Simulation summary

DFT-PBEsol gives tetragonal ZrBa6Se6S2 [I4/mmm] an orientationally averaged effective hole mass (harmonic average) of 0.645 m_0, a G_VRH of 22.27 GPa, an isotropic Young's modulus in the Voigt–Reuss–Hill (VRH) scheme of 56.22 GPa, an ω_max(Γ) of the simulation cell of 242.9 cm⁻¹, an excess enthalpy over a mechanical mixture of Fm-3m Ba6ZrS8 and Fm-3m Ba6ZrSe8 of 8.612 meV atom⁻¹ and a ν (Hill average) of 0.262.
DFT-PBEsol predicts that hexagonal ZnBaOTe [P63mc] has an orientationally averaged effective hole mass (harmonic average) of 0.329 m_0, a G_VRH of 23.33 GPa, an isotropic Young's modulus in the Voigt–Reuss–Hill (VRH) scheme of 60.25 GPa, an elastic constant C11 of 91.44 GPa and an elastic constant C12 of 45.78 GPa.
PBEsol+D3 gives monoclinic ordered Ga0.25Al0.75As0.75Sb0.25 [Cm] an orientationally averaged effective hole mass (harmonic average) of 0.178 m_0.
LMBJ predicts that tetragonal Sr2SeH2 [I4/mmm] (remark: doubtful) has an orientationally averaged effective hole mass (harmonic average) of 1.041 m_0.
r²SCAN+rVV10+SOC gives tetragonal PbMgC4N4S4 [I-4] (remark: doubtful) an orientationally averaged effective hole mass (harmonic average) of 1.511 m_0.
DFT-PBEsol gives SrAg2Se2 [P-3m1] an orientationally averaged effective hole mass (harmonic average) of 0.166 m_0, a G_VRH of 17.38 GPa, an isotropic Young's modulus in the Voigt–Reuss–Hill (VRH) scheme of 47.34 GPa, an elastic constant C11 of 92.16 GPa and an elastic constant C12 of 43.02 GPa.
DFT-r2SCAN gives rhombohedral ordered ZnS0.25Se0.5Te0.25 [R3m] an orientationally averaged effective hole mass (harmonic average) of 0.306 m_0.
WC predicts that orthorhombic Au2Sr2AsPO8 [Amm2] has an orientationally averaged effective hole mass (harmonic average) of 1.103 m_0.
DFT-PBEsol gives ScGaAlN3 [P-3m1] an orientationally averaged effective hole mass (harmonic average) of 0.632 m_0, a G_VRH of 161.1 GPa, an isotropic Young's modulus in the Voigt–Reuss–Hill (VRH) scheme of 392.1 GPa, an elastic constant C11 of 471.6 GPa and an elastic constant C12 of 127.2 GPa.
DFT-PBEsol gives tetragonal CdLi2SiSe4 [I-4] an orientationally averaged effective hole mass (harmonic average) of 0.944 m_0, a G_VRH of 13.84 GPa, an isotropic Young's modulus in the Voigt–Reuss–Hill (VRH) scheme of 36.79 GPa, an elastic constant C11 of 48.64 GPa and an elastic constant C12 of 25.49 GPa.
LDA+SOC predicts that orthorhombic ordered Mg0.5Hg0.5S [Pmn21] (remark: doubtful) has an orientationally averaged effective hole mass (harmonic average) of 0.602 m_0.
DFT (LDA) gives monoclinic InSiS3 [C2/m] (remark: doubtful) an orientationally averaged effective hole mass (harmonic average) of 0.764 m_0.